1. platinum monosilicide (PtSi) (space group Pnma), freestanding 0.62-nm-diameter nanowire oriented along the [001] direction, 12 atoms per unit cell, composition Pt6Si6: DFT-r2SCAN (remark: partly reconstructed from the ideal cut) electronic DOS per atom at the Fermi energy (smearing applied, Fermi energy in the bandgap) 0.105 states/(eV atom)